First-principles data

Formula; Space group; System; Theory; Remark; Result
an N dangling bond (backed by three Al) with added F near the interface of Al2O3 on Al0.25Ga0.75N(0001); -; 1.3 Å into the Al0.25Ga0.75N from interface 2, the N face, (000-1), of Al0.25Ga0.75N against Al2O3; TASK; "one site in one model; a lower structure may be missing; the passivant doesn't stay bonded at the defect; the defect moves or rebonds away from this site; the same calculation in HSE06 missed its lab check"; "Et − Ev (0/-1), Al0.25Ga0.75N 0.66 eV; Et − Ev (-1/-2), Al0.25Ga0.75N 1.42 eV"
(0001) surface of β-Si3N4 bearing 6.0 NH2 and 6.0 NH per square nanometer; -; "band of the Si-N stretch of NH2 bonded to Si (mixed with the motion of the slab's own bonds; 6 modes per cell) at the reacting site before the step N-MoF5* + N2H4 → N-MoF4(NHNH2)* + HF (earlier: MoF6 binds at N-H and loses F as HF; one surface proton had also moved), 1.5 nm² surface cell"; r²SCAN+rVV10; -; "mean internuclear distance r of the bonds taking part in the stretch 1.713 Å; Cartesian interatomic force constant along the bond 21.9 eV/Å²"
amorphous InGaO_x (In/Ga = 1/5); -; "Ga atom (bonded to 4 O; 3.77 Å from the defect) at an O vacancy (charge +2; the missing O was bonded to 3 Ga; nearest metals Ga at 1.7 Å, Ga at 2.1 Å, Ga at 2.2 Å, Ga at 2.5 Å and Ga at 3.3 Å)"; r²SCAN; "not checked against measurements; a learned potential made the glass; without the cell's charged background, about 0.2 eV higher per unit of positive charge; with the core hole its sign may differ"; "initial-state gallium 1s core-electron binding energy minus its mean value in the film without defects -0.25 eV; defect-induced initial-state shift in the Ga 1s binding energy of the same atom -0.04 eV"
m-ZrO2; -; tungsten substituting for zirconium, charge -1, spin 3/2, about C1 symmetry, nucleus: W with 6 O at 2.03 to 2.23 Å, part of the defect and with the most spin; HSE; -; "spin density integrated over the atom's Voronoi cell 2.235 electrons; s-projected spin magnetization within the atom's PAW sphere 0.108 electrons; PAW-sphere p spin population of the atom 0.005 electrons; d contribution to the site's PAW-sphere spin magnetisation 2.084 electrons; f component of the site's PAW-sphere spin magnetisation 0.002 electrons"
gaseous MoOFCl; -; name: chlorofluorooxomolybdenum; binary-encounter-Bethe (BEB) theory on G0W0 levels//ωB97X-D3(BJ); not checked against measurements; "total electron ionization (EI) cross-section maximum 10.4 Å²; electron ionization (EI) cross-section peak energy 86 eV"
Cu-doped ZnTe (F-43m, 5.6×10²⁰ cm⁻³, 3.12% of Zn sites substituted); -; periodically arranged neutral impurities, cell dimensions from r2SCAN+rVV10 for the undoped crystal, no spin-orbit interaction; r²SCAN; not checked against measurements; Fermi energy below the valence band edge for jellium doping of the pure host to the same hole density 0.160 eV
amorphous In-Ga-Zn oxide (In:Ga:Zn = 1:1:2); -; "O atom (bonded to 1 In and 2 Ga; 3.18 Å from the defect) at an O vacancy (charge 0; the missing O was bonded to 1 Ga and 2 Zn; nearest metals Zn at 1.6 Å, Ga at 1.6 Å, Zn at 2.1 Å, Zn at 3.3 Å and Ga at 3.3 Å)"; LAK on r²SCAN geometries; "such values missed their lab check; a learned potential made the glass; includes a lasting rearrangement of the glass"; ¹⁷O C_Q 5.56 MHz
RuTi; Pm-3m; vacancy-mediated migration of rhenium, Ti-substitutional, in a pair with V_Ti, rich limits at Δμi = 0 or zero vacancy formation energy, whichever is reached first, without other compounds; RPBE on r²SCAN geometries; "the same calculation in r2SCAN missed its lab check; may not be converged with the cell's size; diffusion in real samples may be far faster"; "Q with thermal equilibrium vacancies (Ru-rich limit) 5.04 eV; Q with thermal equilibrium vacancies (Ti-rich limit) 6.52 eV"
polar orthorhombic (Pca21) HfO2 with Y on 12.5% of the cation sites and compensating vacancies on 3.12% of the O sites; -; (111) film at -2% biaxial strain, one quasi-random Hf28Y4O62 cell; r²SCAN+rVV10; -; "average QTAIM atomic charge of Y 2.24 e; average QTAIM atomic charge of Hf 2.72 e; average QTAIM atomic charge of O -1.37 e"
bare W(110); -; "surface W atom (bonded to H and 10 W; level with the adsorbate-free surface's top heavy atom; one of 2 alike) beside intact adsorbed Ti(NMe2)4, coverage 0.88 per nm²"; r²SCAN ΔSCF on r²SCAN+rVV10 geometries; "its lab check passed, but had no case like this; at best metastable, as a reacted form is lower"; "binding energy of the W 4f7/2 photoemission line (zero at the Fermi level, calibrated using one measured line) 31.11 eV; W 4f7/2 CLS relative to the substrate component -0.28 eV; W 4f7/2 CLS in the initial-state approximation, relative to the substrate peak -0.17 eV; W 4f7/2 core-level shift from the substrate line (final-state part only) -0.11 eV"
TiN(111)/amorphous HfO2/TiN(111) with an excess of 5.2 O atoms nm⁻²; -; mean line of the regular O atoms 3 to 5.5 Å from the metal in the amorphous HfO2 in a stack; PBEsol on r²SCAN geometries; "one small model of the interface; the stack has a lower, rebuilt form"; standard deviation of the initial-state O 1s core-level shift across atoms 0.26 eV
reaction MoH2Cp2* + O* → MoH2(Cp)* + cyclo[CH(O)CHCHCHCH]* on Mo(111); -; -; RPBE//rev-vdW-DF2; "an adsorbate's ring lies on the surface, and has nearly left its metal; the barrier may be far too high, as the path may not begin at the reactant's lowest pose; DFT didn't follow the whole path"; activation energy relative to the separately adsorbed reactants 2.03 eV
neutral aqueous hydrolysis of SiH2(GeH3)–GeH3 (a cluster mimicking SiGe) at the Si–Ge bond; -; in water alone, 1 additional explicit solvent water, direct route with no adduct; PBE0-D3(BJ)/SMD//B3LYP-D4; "this method missed its lab check; the change with temperature is unreliable; ωB97M-V's barriers for Ge and SiGe are far above those from measured etch rates"; "decadic logarithm of the Eyring–Polanyi rate per bond in s⁻¹ at 80 °C in neat water -9.2; decadic logarithm of the Eyring–Polanyi rate per bond in s⁻¹ at 160 °C in neat water -6.3"
polar orthorhombic (Pca21) Hf0.5Zr0.5O2 with uncompensated vacancies on 3.12% of the O sites; -; clamped to the polar phase's (111) plane at 0% biaxial strain, in its own lowest orientation, one quasi-random Hf16Zr16O62 cell; r²SCAN; not checked against measurements; energy relative to the polar orthorhombic Pca2_1 film 0.0 meV per formula unit
clean InN(0001)-2×2 with In adatoms; -; "reaction CH4(g) → CH3* + H* (dissociative adsorption; CH3 goes to the In rest atom and H to the In adatom) at an adatom and the nearest rest atom (bare In and bare In), 1.30 nm² cell"; r²SCAN+rVV10; -; ZPE correction to the transition state energy, referenced to the separated reactants -0.15 eV
cluster of 2 Nb atoms on bare CoSi2(111) ending in Si-Co-Si; -; minimum-energy configuration found, non-reacted with the surface; RPBE; the same calculation in r2SCAN+rVV10 missed its lab check; "−E_form per atom of the adsorbed cluster, relative to isolated adatoms (positive = stable) -1.04 eV; energy cost of splitting off one atom as an isolated adatom -2.08 eV; per-atom energy with the bulk metal as zero 0.59 eV; average binding energy per atom of the supported cluster, free-atom reference (positive = bound) 5.79 eV"
HCOOH on (211)-oriented rhodium with a preadsorbed MeCp density of 1.7 × 10¹⁴ cm⁻²; -; supercell area of 1.78 nm²; rev-vdW-DF2; "this method missed its lab check on clean surfaces; the layer has a lower arrangement that the search missed; the clean surface's cell may differ in width"; weakening of adsorption relative to the clean surface (positive if weaker) -0.02 eV
reaction Ir(EtCp)(cod)* → Ir(EtCp)* + cod* on Ir(100); -; cod: 1,5-cyclooctadiene; RPBE//rev-vdW-DF2; "only an estimate, as no saddle converged; the reactant is unbound in this method, so this means little"; activation energy (Ea) relative to the adsorbed reactant state 3.33 eV
diamond (C); -; yttrium at a substitutional site, charge +2, spin 3/2, about C3v symmetry, nucleus: C with 4 C at 1.52 to 1.54 Å, 3.62 Å from the atom with the most spin, mean of 3 alike; HSE; the ground state is unsure; "isotropic ¹³C hyperfine coupling constant 4.13 MHz; axial component b of the carbon-13 hyperfine tensor (A∥ = a + 2b) 0.76 MHz; spin density integrated over the atom's Voronoi cell 0.015 electrons; s-projected spin magnetization within the atom's PAW sphere 0.002 electrons; PAW-sphere p spin population of the atom 0.010 electrons"
Si; Fd-3m; substitutional O on the Si site at the 30° Shockley partial dislocation, Burgers vector 1/6⟨112⟩, line along ⟨110⟩, glide plane (111), core structure: glide set, with its core atoms paired along the line, one defect per 15.4 Å of line; dielectric-dependent r²SCAN hybrid on r²SCAN geometries; the same calculation in r2SCAN missed its lab check; defect–dislocation binding energy for q = 0, positive for attraction 1.82 eV
gaseous Ge(NMe2)4; -; name: tetrakis(dimethylamino)germane; G0W0@ωB97X-D3(BJ)//ωB97X-D3(BJ); -; "ionisation energy of occupied level 7, counted from the highest, degenerate levels grouped 13.6 eV; ionisation energy of occupied level 8, counted from the highest, degenerate levels grouped 13.8 eV; ionisation energy of occupied level 9, counted from the highest, degenerate levels grouped 14.6 eV; ionisation energy of occupied level 10, counted from the highest, degenerate levels grouped 15.0 eV; ionisation energy of occupied level 11, counted from the highest, degenerate levels grouped 15.1 eV; ionisation energy of occupied level 12, counted from the highest, degenerate levels grouped 15.8 eV"
W(NtBu)2(NMe2)2 adsorbed on bare GaAs(110); -; molecular adsorption, coverage 0.55 nm⁻²; r²SCAN+rVV10; -; "q_ads (Bader, net) 0.08 e; ΔE_vac on adsorption -1.00 eV"
perovskite-type SrTiO3 in which calcium replaces 1 of the strontium atoms and zirconium replaces 1 of the titanium atoms in 8 formula units; -; SG P1, 1 SQS cell, unstressed, pc axes a ≤ b ≤ c; PBEsol on r²SCAN+rVV10 geometries; not checked against measurements; "mean O Born charge Z* parallel to a -3.06 e; average Z*bb(O) -3.09 e; Born effective charge along c averaged over all O ions -3.01 e"
zircon-type HfSiO4; -; complex formed by yttrium substituting for hafnium and hydrogen at an interstitial site, most stable geometry for each charge state; HSE; not checked against measurements; "(0/+1) thermodynamic transition level above the valence band edge 0.03 eV; dε(+1/0)/dP, referenced to the VBM -5 meV/GPa; pressure derivative of the (+1/0) level depth below the conduction-band minimum 30 meV/GPa"